Simulation summary

| Crystal | Functional | Valence-band offset (film minus the substrate) [eV] | Conduction-band offset (film minus the substrate) [eV] |
|---|---|---|---|
| Fm-3m BaF2(110) on P63/mmc BaAgSb(10-10), fit 2 | r²SCAN+rVV10 with HSE06 band edges | -5.75 | 2.73 |